DFT results

[HISS] ordered LaZn₂Sn₀.₅Ge₁.₅ (P4̄m2), neutral vacancy on the Ge sublattice (5-fold site), 30-atom host supercell: DOS within ~0.4 eV of E_F = 0.218 states/eV per atom
[PBEsol] GaZnZr₄C₂ (P6̄m2), substitutional Ta impurity at the Zr site (site 1 of 2), site fraction 1/16: DOS within ~0.4 eV of E_F = 0.552 states/eV per atom
[r²SCAN] Au₂Nb₃ (I4/mmm), substitutional Cr impurity at the Au site, site fraction 1/10: DOS within ~0.4 eV of E_F = 0.642 states/eV per atom, electron spin polarization in an energy window around E_F = 1.33 %, net spin magnetisation per cell = 4.151 μB, largest single-site spin moment (m_max) = 3.774 μB
[optB88-vdW] ScPd14Ag (P4/mmm), neutral Pd vacancy (site 4 of 5), 32-atom cell: DOS within ~0.4 eV of E_F = 1.222 states/eV per atom
[WC] MoNb (Pm3̄m), substitutional Hf impurity at the Nb site, x_Hf = 25%: DOS within ~0.4 eV of E_F = 0.989 states/eV per atom
[r2SCAN+D3(BJ)+SOC] Ga₅InSr₅ (P6̄m2): DOS within ~0.4 eV of E_F = 0.511 states/eV per atom
[r²SCAN] Sr4BiP2 (I-42d), La substituting for Sr, 1 in 16: DOS within ~0.4 eV of E_F = 0.674 states/eV per atom
[PBEsol] RhV₇ (Im3̄m): DOS within ~0.4 eV of E_F = 1.219 states/eV per atom
[r2SCAN+SOC] TaZrK₂O₆ (Fm3̄m): DOS within ~0.4 eV of E_F = 0.478 states/eV per atom
[PBEsol] AlLa₄SbS₂ (P2/m): DOS within ~0.4 eV of E_F = 0.627 states/eV per atom
[HSE06] Ta2Te3, neutral Ta vacancy (11-fold site) in a sheet, 30-atom cell: DOS within ~0.4 eV of E_F = 0.270 states/eV per atom
[r²SCAN] ZrY₂C₃ (C2/m): DOS within ~0.4 eV of E_F = 0.612 states/eV per atom
[PBEsol] L12 AgPt₃, substitutional Lu impurity at the Ag site, site fraction 1/8: DOS within ~0.4 eV of E_F = 0.852 states/eV per atom
[r2SCAN+rVV10] Sn₇CdO₈ (Pmm2): DOS within ~0.4 eV of E_F = 0.096 states/eV per atom
[vdW-DF2] CuSrSi₃ (I4mm), substitutional Ge impurity at the Si site (5-fold site), site fraction 1/27: DOS within ~0.4 eV of E_F = 0.262 states/eV per atom
[PBEsol] Ga₆Hf₂₄SiC₁₇ (P31m): DOS within ~0.4 eV of E_F = 0.222 states/eV per atom